First-principles data

PET-OMAD-S (machine-learned potential) run on Bi4O4TeSe [Cmmm] finished: bulk modulus B0 = 80 GPa
PBEsol+D3(BJ) run on antiperovskite Mg3NBi, under 20 GPa finished: calculated minimum direct energy gap = 0.902 eV